* Au₂TbSi₂ (I4/mmm): PET-OMat-S (machine-learned potential) volume 18.7 Å³/atom
* SrLaRh5As2 (P4/mmm): r2SCAN meta-GGA density of states within about 0.4 eV of the Fermi level 0.476 states/eV per atom
* Bi₂HgSn₂ (P-1), (100) surface plane, thickness t = 17.6 Å: r2SCAN meta-GGA (remark: doubtful: it includes the strain energy of another functional's geometry) surface energy 0.41 J/m2
* Ru2PtCoAl4 (P4/mmm): MS0 density of states within about 0.4 eV of the Fermi level 0.336 states/eV per atom
* shcherbinaite (divanadium pentoxide), As_O (1-fold site), 1 in every 20 substituted: PBE0-1/3 net spin moment of the cell 5 μB, largest spin moment on one atom 0.866 μB
* Hf3RuCu2 (P4/mmm): DFT (PBEsol) density of states within about 0.4 eV of the Fermi level 0.829 states/eV per atom
* Cu2HgGeS3Se (Cm), (010) surface, 11.7 Å film: HISS ionization potential 6.65 eV
* In₃Ni₂ (P-3m1), (11-20) surface plane, thickness t = 4.4 Å: r2SCAN meta-GGA calculated band gap 0.00 eV
* Ga₂AgLa₈ (P-1), neutral Gaᵢ, 33-site supercell, all Δμ = 0 relative to the elemental phases: r2SCAN meta-GGA (remark: doubtful: a label or description may not fit the structure that was computed) formation energy -0.80 eV
* Sn₄Pb₂S₃Se₃ (P3m1), Al_Sn (site 4 of 4), 1 in every 12 substituted: r2SCAN meta-GGA lattice constant a 4.207 Å, lattice constant c 20.71 Å, mean distance from the doped site to its 6 nearest neighbours 2.659 Å, change in volume per atom -0.105 %
* Bi₄Sn₂In₅ (P2/m), neutral Bi_Sn, 33-site supercell, all Δμ = 0 relative to the elemental phases: DFT (PBEsol) formation energy 0.05 eV
* rhombohedral divanadium trioxide: r²SCAN-L density of states within about 0.4 eV of the Fermi level 0.612 states/eV per atom, spin polarisation near the Fermi level 93.38 %, largest spin moment on one atom 1.882 μB [measured: ordered moment = 1.2 μB (for V)]
* UO₂Br, atomically thin sheet: TASK largest spin moment on one atom 1.157 μB
* SmTlS2 (R-3m), La substituting for Sm, 1 in 7: PET-OMat-S (machine-learned potential) substitution energy -0.20 eV
* Zr₈CN₂ (C2/m), (001) surface plane, thickness t = 4.9 Å: r2SCAN meta-GGA density of states within about 0.2 eV of the Fermi level 1.054 states/eV per atom
* CrIr2Rh (Ama2), Pd substituting for Rh, 1 in 8: SevenNet-l3i5 (machine-learned potential) substitution energy 0.40 eV
* InZr₄MgC₂ (P-6m2), neutral Mg_Zr (site 2 of 2), 32-site supercell, all Δμ = 0 relative to the elemental phases: r2SCAN meta-GGA formation energy 1.73 eV
* ZnHg₂Cd₂Se₅ (I-4m2), (100) surface plane, thickness t = 8.5 Å: HSE06 hybrid DFT mean distance to the nearest neighbour 2.550 Å, distance between the film's outermost nuclei 7.037 Å, shortest distance between two atoms 2.428 Å
* Y₅SiSe₄ (I4/m), neutral v_Y (next to 5 Se and 1 Si), 30 atoms/cell: r2SCAN meta-GGA density of states within about 0.4 eV of the Fermi level 0.313 states/eV per atom
* Ru₆Nb₅Ta (Immm): r2SCAN meta-GGA formation energy -0.34 eV/atom
* AlAgLa₄ (P4/mmm): r2SCAN meta-GGA volume 30.3 Å³/atom
* Sc₆O₅ (C2/m), F_O (site 3 of 3), 1 in every 15 substituted: OFR2 density of states within about 0.4 eV of the Fermi level 0.490 states/eV per atom
* MoWC (P-3m1), (10-10) surface plane, thickness t = 5.3 Å: r2SCAN meta-GGA work function 3.80 eV
* CdCaCs₂I₆, (10-10) slab, thickness ≈ 7 Å: DFT (PBEsol) ionization potential 5.46 eV